Computed values

orthorhombic Ag₆SbSn [Pmm2, orthorhombic] by DFT (r2SCAN) -> average Ag Bader charge -0.03 e, average Sn Bader charge 0.21 e, average Sb Bader charge -0.05 e
rhombohedral Cu₂LaZn [R3̄m, rhombohedral] by DFT (r2SCAN) -> average La Bader charge 1.36 e, average Cu Bader charge -0.59 e, average Zn Bader charge -0.17 e
monoclinic Al₃Ga₂Hf₂ [C2/m, monoclinic] by DFT (r2SCAN) -> average Hf Bader charge 1.21 e, average Ga Bader charge -1.60 e, average Al Bader charge 0.26 e
rhombohedral AsIn₆O₁₂ [R3̄, rhombohedral] by DFT (r2SCAN) -> average In Bader charge 2.00 e, average As Bader charge 2.86 e, average O Bader charge -1.24 e
monoclinic Al₁₂Mg₁₆Sb [Cm, monoclinic] by DFT (r2SCAN) -> average Mg Bader charge 1.38 e, average Al Bader charge -1.66 e, average Sb Bader charge -2.08 e
orthorhombic CSiV₃ [Cmcm, orthorhombic] by DFT (r2SCAN) -> average V Bader charge 1.04 e, average Si Bader charge -1.32 e, average C Bader charge -1.81 e
orthorhombic SSe₂Sn₂ [Cmc2₁, orthorhombic] by r²SCAN+rVV10 -> average Sn Bader charge 1.08 e, average Se Bader charge -0.63 e, average S Bader charge -0.91 e
YTi2Rh4Al [R-3m] by DFT (r2SCAN) -> average Y Bader charge 1.64 e, average Ti Bader charge 1.44 e, average Rh Bader charge -1.61 e, average Al Bader charge 1.94 e
tetragonal Cu₂S₄ZnZr [I4̄2m, tetragonal] by DFT (r2SCAN) -> average Cu Bader charge 0.55 e, average Zn Bader charge 0.96 e, average Zr Bader charge 2.07 e, average S Bader charge -1.03 e
orthorhombic CsCuLa₂SSe₃ [Cmcm, orthorhombic] by r²SCAN+rVV10 -> average Cs Bader charge 0.78 e, average La Bader charge 1.84 e, average Cu Bader charge 0.40 e, average Se Bader charge -1.23 e, average S Bader charge -1.18 e
monoclinic Li₄O₆PbPd [C2, monoclinic] by DFT (r2SCAN) -> average Li Bader charge 0.91 e, average Pb Bader charge 2.05 e, average Pd Bader charge 1.43 e, average O Bader charge -1.19 e
orthorhombic InRu₅Sc₆ [Immm, orthorhombic] by DFT (r2SCAN) -> average Sc Bader charge 1.48 e, average Ru Bader charge -1.60 e, average In Bader charge -0.87 e
trigonal F₂SSr₂ [P3̄m1, trigonal] by DFT (r2SCAN) -> average Sr Bader charge 1.62 e, average S Bader charge -1.50 e, average F Bader charge -0.87 e
tetragonal CuIn₄Zr₅ [P4/mmm, tetragonal] by DFT (r2SCAN) -> average Zr Bader charge 0.93 e, average Cu Bader charge -1.20 e, average In Bader charge -0.87 e
IrAu4Zn5 [P4/mmm] by DFT (r2SCAN) -> average Ir Bader charge -0.74 e, average Au Bader charge -0.59 e, average Zn Bader charge 0.62 e
monoclinic AgCl₈Cs₄Rb₃ [C2/m, monoclinic] by r²SCAN+rVV10 -> average Cs Bader charge 0.85 e, average Rb Bader charge 0.85 e, average Ag Bader charge 0.63 e, average Cl Bader charge -0.82 e
monoclinic HoO₁₂P₄Rb [P2₁/c, monoclinic] by DFT (r2SCAN) -> average Rb Bader charge 0.91 e, average Ho Bader charge 2.38 e, average P Bader charge 3.87 e, average O Bader charge -1.56 e
KErSnI6 [P312] by r²SCAN+rVV10 -> average K Bader charge 0.84 e, average Er Bader charge 1.91 e, average Sn Bader charge 1.01 e, average I Bader charge -0.63 e
orthorhombic F₆Ir by r²SCAN+rVV10 -> average Ir Bader charge 2.80 e, average F Bader charge -0.47 e
tetragonal InMg₂Sc [P4/mmm, tetragonal] by DFT (r2SCAN) -> average Sc Bader charge 1.22 e, average Mg Bader charge 0.75 e, average In Bader charge -2.71 e
triclinic CuO₁₄S₂Tb₂Te₂ [P1̄, triclinic] by r²SCAN+U -> average Tb Bader charge 2.32 e, average Cu Bader charge 1.27 e, average Te Bader charge 2.43 e, average S Bader charge 4.09 e, average O Bader charge -1.35 e
triclinic Ag₂RhSe₆V₂ [P1̄, triclinic] by DFT (r2SCAN) -> average Ag Bader charge 0.30 e, average Rh Bader charge 0.32 e, average V Bader charge 1.40 e, average Se Bader charge -0.62 e
SrCaMn(PO4)2 [P-1] by r²SCAN+U -> average Sr Bader charge 1.71 e, average Ca Bader charge 1.63 e, average Mn Bader charge 1.58 e, average P Bader charge 3.86 e, average O Bader charge -1.58 e
hexagonal AsZr₂ [P6̄2m, hexagonal] by DFT (r2SCAN) -> average Zr Bader charge 0.95 e, average As Bader charge -1.90 e
hexagonal Al₃Au₂La [P6/mmm, hexagonal] by DFT (r2SCAN) -> average La Bader charge 1.53 e, average Au Bader charge -2.28 e, average Al Bader charge 1.01 e
tetragonal CaF₁₂P₂ [P4̄m2, tetragonal] by r²SCAN+rVV10 -> average Ca Bader charge 1.75 e, average P Bader charge 3.99 e, average F Bader charge -0.81 e
SrY5In6 [Immm] by DFT (r2SCAN) -> average Sr Bader charge 1.22 e, average Y Bader charge 1.43 e, average In Bader charge -1.39 e
orthorhombic F₁₂LiZn₅ [Cmmm, orthorhombic] by DFT (r2SCAN) -> average Li Bader charge 0.93 e, average Zn Bader charge 1.59 e, average F Bader charge -0.74 e
CaRu(BO3)2 [R-3] by DFT (r2SCAN) -> average Ca Bader charge 1.66 e, average Ru Bader charge 1.98 e, average B Bader charge 2.41 e, average O Bader charge -1.41 e
cubic O₇P₂Y [Pa3̄, cubic] by DFT (r2SCAN) -> average Y Bader charge 2.40 e, average P Bader charge 3.93 e, average O Bader charge -1.47 e
tetragonal Cr₂Ni₉Zn [P4/mmm, tetragonal] by DFT (r2SCAN) -> average Cr Bader charge 0.86 e, average Ni Bader charge -0.22 e, average Zn Bader charge 0.31 e
orthorhombic CEu₂GeIr₂ [Immm, orthorhombic] by DFT (r2SCAN) -> average Eu Bader charge 1.42 e, average Ir Bader charge -0.89 e, average Ge Bader charge -0.02 e, average C Bader charge -1.02 e